Simulation summary

[r2SCAN] indium arsenide (F-43m), in uniaxial strain normal to (100), lateral lattice held: d(In–As) of the most stretched bond at tensile strain ε = 0% = 2.646 angstrom, d(In–As) of the most stretched bond at tensile strain ε = 1.2% = 2.656 angstrom, d(In–As) of the most stretched bond at tensile strain ε = 3% = 2.672 angstrom, d(In–As) of the most stretched bond at tensile strain ε = 6% = 2.700 angstrom, d(In–As) of the most stretched bond at tensile strain ε = 9% = 2.727 angstrom, d(In–As) of the most stretched bond at tensile strain ε = 12% = 2.756 angstrom